Calculated properties

Calculations on B20 CoSi in P213 with derived from r2SCAN, and from the RPA on the lowest face (on RPBE's orbitals, with r2SCAN's relaxation) yield a shear modulus × atomic spacing / surface energy (RPA) of 13.5.